First-principles data

the gas-phase reaction SiCl3(OSiH3) → SiCl3 + OSiH3
functional: r2SCAN-D4//PBE0-D3(BJ)
remark: not checked against measurements
bond dissociation enthalpy at 298 K: 525.5 kJ mol⁻¹

reaction MoH* + H* → Mo* + H2* on Si-terminated hexagonal MoSi2(10-11)
functional: RPBE//rev-vdW-DF2
remark: this method puts whole depositions too far uphill
Δ$_{r}$E for separately adsorbed species: 0.51 eV

amorphous HfO$_{2}$ surface with an OH density of 6.7 nm⁻², reaction C5H13O3Si* + H* → C5H14O3Si at a full inhibitor layer of trimethoxy(propyl)silane (bound by Si(nPr)(OMe)3 + H* → SiC5H13O2* + CH4O; 2.5 per nm²), slab cell with a surface area of 1.19 nm²
functional: optB88-vdW//r2SCAN+rVV10
remark: r2SCAN+rVV10 missed its lab check on layers' densities and losses; one patch of a glass that a learned potential made
reaction energy to the adsorbed products: 1.06 eV
reaction energy after desorption of the gaseous product: 2.30 eV
desorption energy of the gaseous by-product: 1.25 eV

reaction Cu(iPr-amd)* → Cu(CH3CH(CH3)NC(CH3)NC(CH3)CH3)* + H* on Cu(111), iPr-amd: N,N'-diisopropylacetamidinate
functional: harmonic transition-state theory on optB88-vdW//rev-vdW-DF2
remark: the same calculation in rev-vdW-DF2 missed its lab check on barriers
decadic logarithm of the forward rate coefficient in s⁻¹ at 200 °C: 6.4
decadic logarithm of the forward rate coefficient in s⁻¹ at 300 °C: 7.6
decadic logarithm of the forward rate coefficient in s⁻¹ at 400 °C: 8.5
log10 of the backward rate constant in site⁻¹ s⁻¹ at 300 °C and unit coverages: 5.1
reactive sticking coefficient at 300 °C (log10): 0.0

CO adsorbed on the Mo (321) facet
functional: r2SCAN+rVV10//rev-vdW-DF2
remark: the same calculation in rev-vdW-DF2 missed its lab check on binding energies
ΔG$_{ads}$ (harmonic approximation, 200 °C, 10 Pa): -1.27 eV
ΔG$_{ads}$ (harmonic approximation, 300 °C, 10 Pa): -1.03 eV
ΔG$_{ads}$ (harmonic approximation, 400 °C, 10 Pa): -0.79 eV

bare Si(100), with buckled dimers (p(2×2)), surface Si atom (bonded to 2 Si, and to F and N of the adsorbate; 0.4 Å below the adsorbate-free surface's top heavy atom) beside reacted NF3 (split into N (on Si) and 3 × F (on Si)), coverage 0.85 per nm²
functional: HSE06 ΔSCF on r2SCAN+rVV10 geometries
remark: other products may be lower
E$_{B}$(Si 2p3/2) (adsorbate-free surface E$_{vac}$ = 0, calibrated to one experimental line): 105.91 eV
Si 2p3/2 chemical shift referenced to the substrate's own Si 2p3/2 line: 1.62 eV

amorphous SiOCN (hydrogen content 11 at.%, cell composition Si$_{40}$O$_{40}$N$_{18}$C$_{10}$H$_{14}$), reaction Si-O + H2O → Si-OH + H-O of one molecule with one Si-O bond, at a representative 1.66 Å Si–O bond, attacked Si coordinated by 2 O, 1 N and 1 C, leaving O by 2 Si, Si–O–Si angle 120°
functional: r2SCAN+rVV10
remark: barely checked against measurements; the glass is a bond-switching model; probably about 0.2 eV too low, to judge by coupled cluster on molecules; the attacked bond doesn't fully break
reaction barrier measured from the free molecule and the empty glass: 1.48 eV
energy barrier relative to the most stable pre-reaction complex at the bond: 2.00 eV

the gas-phase ion-pair formation e⁻ + SnMe2(NMe2) → SnMe(NMe2)⁺ + CH3⁻ + e⁻
functional: PBE0-D3(BJ)//ωB97X-D3(BJ)
remark: not checked against measurements
0 K thermochemical threshold energy: 8.68 eV

the gas-phase dissociative electron attachment e⁻ + SnHI2 → SnHI + I⁻
functional: CCSD(T)//ωB97X-D3(BJ)
remark: not checked against measurements
0 K thermochemical threshold energy: -1.65 eV

amorphous InGaZnO$_{4}$ capped with amorphous Al$_{2}$O$_{3}$, Zn atom (bonded to 4 O at 1.94 to 2.06 Å; 2.3 Å from the defect's centre; 7.0 Å into the amorphous InGaZnO4 from the interface) at an O vacancy (charge 0; 6.4 Å into the amorphous InGaZnO4 from the interface) in a stack
functional: HSE06 ΔSCF
remark: atoms' shifts narrowly missed their lab check; one small model of the interface
Zn 2p binding energy shift with respect to the same atom without the defect: 0.46 eV

one Sb atom on free-standing monolayer 1H-WS2 with a vacancy of one W and three of its S neighbours (cut from the upper face)
functional: rev-vdW-DF2 on r2SCAN+rVV10 geometries
remark: not checked against measurements; leaving the opening costs more
penetration barrier from above, relative to the landing site: 1.40 eV
ΔE‡ for upward passage through the sheet, relative to the landing site on the lower face: 1.29 eV

gas-phase reaction Rh(EtCp)(cod) → Rh(EtCp) + cod, cod: 1,5-cyclooctadiene
functional: a collision-limit estimate on ωB97M-V//PBE0-D3(BJ)
remark: not checked against measurements; unsure, as CCSD(T) disagrees
upper-bound log10 k(p→∞) at 200 °C, with k in s⁻¹: -15.5
upper-bound log10 k(p→∞) at 300 °C, with k in s⁻¹: -9.0
upper-bound log10 k(p→∞) at 400 °C, with k in s⁻¹: -4.4